In5P2AsSb2 (Cm, no. 8), (010)-oriented surface, 6.5-Å-thick slab | r²SCAN | E_surf: 0.57 J m-2
AlGaAs2 (Cm), (010) surface, 6.0 Å film | MACE-MPA-0 (machine-learned potential) | E_surf: 0.55 J m-2